DFT results

DFT (r2SCAN) predicts that SnGeSi2 [P-1] has a density of 4.21 g/cm³, an energy above competing phases of 51 meV/atom, a cohesive energy of 4.07 eV/atom and a states at Fermi level of 0.09 per eV per atom.
DFT (r2SCAN) gives CaMn2Ge2H [P4/mmm] a volume of 16 Å³ per atom.
DFT (r2SCAN) predicts that NaRu2O4 [Pnma] (spin-paired calculation) has a volume of 10 Å³ per atom.
DFT (r2SCAN) predicts that Al4SiC2 [P6_3/mmc] has a magnetic moment of 0.0 μB per atom.
r2SCAN+rVV10 gives Zn2Sb2S5 [Cmc2_1] a volume of 22 Å³ per atom.
DFT (PBEsol) predicts that Co2RhSb3 [P6_3/mmc] has a volume of 17 Å³ per atom.
DFT (r2SCAN) predicts that Ca2CuSnGeAs [P2_1/m] has a magnetic moment of 0.0 μB per atom.
DFT (PBEsol) predicts that Nb3Fe8Zn [P3m1] has a shear modulus of 102 GPa and a Young's modulus of 266 GPa.
r2SCAN+U predicts that TiVO4 [C222_1] has a formation energy of -2.9 eV per atom.
DFT (r2SCAN) predicts that BaTa3Zn5 [P-3m1] has a formation energy of -0.1 eV per atom.
r2SCAN+DMFT at 600 K with a fixed double counting, paramagnetic predicts that Fe2VGa [Fm-3m] (double counting: fixed, bands: r2scan, kelvin: 600) has a paramagnet's gap by DMFT of 0.0 eV, a paramagnet's largest lasting local moment along one axis by DMFT of 0.07 μB and a largest instantaneous local moment along one axis by DMFT of 1.71 μB.
DFT (r2SCAN) gives Be2AlPN4 [I-4] a magnetic moment of 0.0 μB per atom.